Task: estimate the r2SCAN meta-GGA result for γ-TeO₂ in P2₁2₁2₁, orthorhombic.
Answer: net magnetic moment 0.0 μB/atom

Q: What does r2SCAN meta-GGA give for SmCuPb in P6₃mc, hexagonal (remark: 4f moments left out)?
A: The net magnetic moment is 0.0 μB/atom.

Task: estimate the r²SCAN+U+rVV10 result for Ba₆Ca₂La₆AgW₆O₃₆ in P1̄, triclinic (remark: the magnetic order is undecided).
Answer: net magnetic moment 0.0 μB/atom

Q: What does HSE06 hybrid DFT give for BeWO4 in Pm-3n?
A: The net magnetic moment is 0.0 μB/atom.

Q: What does r2SCAN meta-GGA give for V₃N₂ in R3̄c, rhombohedral?
A: The net magnetic moment is 0.0 μB/atom.

Q: What does DFT (PBEsol) give for NaCa2NTe in P4/mmm?
A: The net magnetic moment is 0.0 μB/atom.

Task: estimate the r2SCAN meta-GGA result for YAg₄Sc₃S₈ in P3m1, trigonal.
Answer: net magnetic moment 0.0 μB/atom

Q: What does r2SCAN meta-GGA give for Pd5Cu2In in P4/mmm?
A: The net magnetic moment is 0.0 μB/atom.